When an In atom (bonded to 5 O; 3.44 Å from the defect) at interstitial H (charge +1; as a hydroxyl; nearest metals In at 2.5 Å, In at 2.5 Å, In at 2.8 Å, In at 3.0 Å and In at 3.3 Å) in non-crystalline In–Ga–Zn oxide with [In]:[Ga]:[Zn] = 4:1:1 is calculated with DFT-r2SCAN (remark: not checked against measurements; a learned potential made the glass; without the cell's charged background, about 0.2 eV higher per unit of positive charge; with the core hole its sign may differ), the In 1s binding energy shift in the initial-state approximation, relative to the In mean in the pristine film is -0.07 eV and the ΔEB(In 1s, initial state) with respect to the same site in the defect-free cell is 0.05 eV.
We ran rev-vdW-DF2 on the band of the rock of NH2 bonded to two Ru (2 modes per cell) at the reacting site after the step N2H4 → NH2* + NH2* (N2H4 dissociates at its N-N bond) on clean Ru(0001) (cell covering 1.0 square nanometres) (remark: not checked against measurements; the product may have lower forms) and found that its integrated IR absorption intensity per cell, polarised along the surface normal is 0.0 km/mol.